DFT results

| Crystal | Theory | Remark | Electron barrier [eV] | Hole barrier [eV] |
|---|---|---|---|---|
| cobalt monosilicide (100) (P2<sub>1</sub>3)/zinc chloride (010) (Pna2<sub>1</sub>) contact | r2SCAN+rVV10 with HSE06 band edges | this method failed a lab check: a barrier's change between two metals on one substrate | 2.09 | 3.48 |
| Fdd2 Y3Ge5(011) on I-42d ZnSnP2(100) | r2SCAN+rVV10 with HSE06 band edges | this method failed a lab check: a barrier's change between two metals on one substrate | 0.993 | 0.724 |
| Fm-3m Au(110) on Pm-3m RbAu(110) | r2SCAN+rVV10 with HSE06 band edges | this method failed a lab check: a barrier's change between two metals on one substrate | -0.116 | 0.296 |
| tantalum(110) (Im-3m)/indium monoselenide (0001) (R3m) contact, lattice match 2 | r2SCAN+rVV10 with HSE06 band edges | this method failed a lab check: a barrier's change between two metals on one substrate | 0.691 | 0.432 |
| P6/mmm ZrB2(0001) on R-3 CaSnO3(0001) | r2SCAN+rVV10 with HSE06 band edges | this method failed a lab check: a barrier's change between two metals on one substrate | -0.00631 | 4.81 |
| Fm-3m TaC(100) on P42/mnm MgH2(100) | r2SCAN+rVV10 with HSE06 band edges | this method failed a lab check: a barrier's change between two metals on one substrate | 1.36 | 3.52 |
| Fd-3m LuIr2(111) on P63/mmc BN(0001) | r2SCAN+rVV10 with HSE06 band edges | this method failed a lab check: a barrier's change between two metals on one substrate | 1.96 | 3.56 |
| single-layer molybdenum disulfide/Ta<sub>2</sub>Se | r2SCAN+rVV10 with HSE06 band edges | this method failed a lab check: a barrier's change between two contacts, against spectra | 0.167 | 1.91 |